DFT results

PET-OMAD-S (machine-learned potential) predicts that orthorhombic TiTaAl$_6$ in Cmmm ((010) biaxial strain, ε = +1.5%) has an elastic strain energy of 5.854 meV/atom and an average in-plane normal stress (+ tensile, − compressive) of 3.914 GPa.

PET-MAD-S 1.6 (machine-learned potential) gives Ti3AlC2 in P63/mmc (-1.5% uniaxial strain along [0001]) an elastic strain energy of 2.559 meV/atom and an applied uniaxial stress (σ > 0 for tension) of -4.271 GPa.

PW91 gives tetragonal HfO$_2$ in P4$_2$/nmc (under biaxial strain of -3% in the (001) plane, other dimensions fixed) an elastic strain energy of 39.80 meV/atom and an average in-plane normal stress (+ tensile, − compressive) of -20.26 GPa.

PBE predicts that hexagonal InAl$_2$N$_3$ in P6$_3$mc (under +2.25% shear between [1$\bar{1}$00] and [0001]) has an elastic strain energy of 1.407 meV/atom and a shear component of the stress tensor of 1.609 GPa.

PBEsol gives trigonal MgCdZn$_2$O$_4$ in P3m1 (under biaxial strain of -2.25% in the (0001) plane, other dimensions fixed) (remark: doubtful) an elastic strain energy of 11.88 meV/atom.

CHGNet 0.3.0 (machine-learned potential) predicts that rhombohedral CoNiO$_3$ in R$\bar{3}$ (under biaxial strain of -4.5% in the (0001) plane, other dimensions fixed) has an elastic strain energy of 41.51 meV/atom and an average in-plane normal stress (+ tensile, − compressive) of -19.70 GPa.

PBE+U gives chalcopyrite CuTlSe$_2$ ((001) biaxial strain, ε = +1.5%) an elastic strain energy of 1.772 meV/atom and an average in-plane normal stress (+ tensile, − compressive) of 0.703 GPa.

PET-MAD-S 1.6 (machine-learned potential) gives trigonal Sn$_3$SiGe$_4$ in P3m1 ((0001) biaxial strain, ε = +1.5%) an elastic strain energy of 4.308 meV/atom and an average in-plane normal stress (+ tensile, − compressive) of 1.663 GPa.

PET-OMat-S (machine-learned potential) predicts that hexagonal Co$_6$ZrSiGe$_5$ in P$\bar{6}$m2 (uniaxial [1$\bar{1}$00] strain of +1%) has an elastic strain energy of 0.943 meV/atom and an applied uniaxial stress (σ > 0 for tension) of 2.361 GPa.

MACE-MPA-0+D3(BJ) (machine-learned potential) gives monoclinic Y$_2$Sc$_3$N$_5$ in C2/m ((001) biaxial strain, ε = +0.75%) an elastic strain energy of 1.919 meV/atom and an average in-plane normal stress (+ tensile, − compressive) of 3.211 GPa.

PBEsol predicts that orthorhombic W$_3$MoO$_{12}$ in Pmm2 (uniaxial [001] strain of -3%) has an elastic strain energy of 9.322 meV/atom and an applied uniaxial stress (σ > 0 for tension) of -7.658 GPa.

optB88-vdW predicts that TaNbAs2 in Imm2 (+0.5% biaxial strain in the (001) plane) has an elastic strain energy of 0.797 meV/atom and an average in-plane normal stress (+ tensile, − compressive) of 1.463 GPa.

rigid-ion Morse (force field) predicts that orthorhombic ZrTiO$_4$ in Pmmm (uniaxial [001] strain of +1%) has an elastic strain energy of 1.501 meV/atom and an applied uniaxial stress (σ > 0 for tension) of 4.061 GPa.

PET-OMat-S (machine-learned potential) gives orthorhombic TlCl in Cmcm ((100) biaxial strain, ε = +1%) an elastic strain energy of 0.405 meV/atom and an average in-plane normal stress (+ tensile, − compressive) of 0.180 GPa.

MACE-MPA-0 (machine-learned potential) gives trigonal Mg$_2$Cd$_3$Zn$_3$O$_8$ in P3m1 (uniaxial [0001] strain of +2.4%) an elastic strain energy of 2.895 meV/atom and an applied uniaxial stress (σ > 0 for tension) of 2.874 GPa.

PBE predicts that monoclinic SnSi$_7$Ge$_8$ in Cm ((100) biaxial strain, ε = -2.4%) (remark: doubtful) has an elastic strain energy of 14.89 meV/atom.

r2SCAN+D3(BJ) gives trigonal In$_3$GaTe$_2$Se$_2$ in P3m1 (under biaxial strain of +2.4% in the (0001) plane, other dimensions fixed) an elastic strain energy of 8.551 meV/atom and an average in-plane normal stress (+ tensile, − compressive) of 1.750 GPa.

PET-OMat-S (machine-learned potential) gives rhombohedral AgFeO$_2$ in R$\bar{3}$m (uniaxial [1$\bar{1}$00] strain of +1.5%) an elastic strain energy of 1.843 meV/atom and an applied uniaxial stress (σ > 0 for tension) of 3.379 GPa.

PET-OMat-S (machine-learned potential) predicts that monoclinic Ni$_3$Sn$_4$ in C2/m (under biaxial strain of -3% in the (100) plane, other dimensions fixed) has an elastic strain energy of 25.85 meV/atom and an average in-plane normal stress (+ tensile, − compressive) of -8.227 GPa.

EAM (force field) predicts that monoclinic WMo$_3$ in C2/m ((010) biaxial strain, ε = -0.5%) has an elastic strain energy of 1.221 meV/atom and an average in-plane normal stress (+ tensile, − compressive) of -2.504 GPa.

r2SCAN predicts that a 2D slab of InS (uniaxial strain of +0.8% in the sheet plane, transverse to the shortest primitive vector) has an elastic strain energy of 0.389 meV/atom and a uniaxial stress as force per unit width (positive for tension) of 0.473 N/m.

r2SCAN+D3(BJ) predicts that tetragonal Mg$_2$SSe in P$\bar{4}$m2 (uniaxial [001] strain of +1.6%) has an elastic strain energy of 0.561 meV/atom and an applied uniaxial stress (σ > 0 for tension) of 0.487 GPa.

PBE predicts that rhombohedral Ga$_5$P$_2$As$_2$Sb in R3m (under biaxial strain of -2.4% in the (10$\bar{1}$0) plane, other dimensions fixed) has an elastic strain energy of 13.99 meV/atom and an average in-plane normal stress (+ tensile, − compressive) of -4.041 GPa.

PBE predicts that rhombohedral La$_3$ScO$_6$ in R$\bar{3}$ ((11$\bar{2}$0) biaxial strain, ε = -0.5%) has an elastic strain energy of 0.535 meV/atom and an average in-plane normal stress (+ tensile, − compressive) of -0.947 GPa.